{"compound": "ZrNbSiGe", "space_group": "Pmmm", "system": "+0.5% biaxial strain in the (100) plane", "method": "PBEsol", "electronic DOS in a window of about ±0.2 eV centered on the Fermi energy [states/eV per atom]": 0.570, "Fermi velocity averaged over the Fermi surface [10⁵ m/s]": 5.278, "strain-induced change in total energy [meV per atom]": 0.416, "half-trace of the in-plane stress tensor (compression negative) [GPa]": 0.892}
{"compound": "Cd2SeTe", "space_group": "P3m1", "method": "SG4", "G_VRH [GPa]": 13.35, "Young's modulus (Voigt–Reuss–Hill average) [GPa]": 36.47, "stiffness matrix element C11 [GPa]": 64.30, "stiffness matrix element C12 [GPa]": 38.03, "stiffness matrix element C13 [GPa]": 32.50}